We ran r²SCAN+rVV10 on NaSi (space group C2/c, No. 15) and found that its formation energy is -0.06 eV per atom.

We ran AMSET without the carriers' screening of phonons (r²SCAN's bands fitted to HSE06's, with spin-orbit coupling) on CdCuGaS3 (space group Cc, No. 9) (temperature: 600, bands: hse06, carriers: holes, doping: 19) and found that its Seebeck coefficient calculated with AMSET at 600 K and a hole concentration of 10¹⁹ cm⁻³ is 470 μV/K, its (S²σ)_max for hole doping (AMSET, T = 600 K) is 11.4 μW/(cm K²), its p-type PF_max (AMSET, best axis, 600 K) is 21.5 μW/(cm K²), its p-type power factor anisotropy at 600 K (AMSET, best-axis peak over worst-axis value at the same doping) is 4.8 and its dimensionless figure of merit at 600 K, optimized over hole concentration, for an assumed phonon thermal conductivity is 0.48.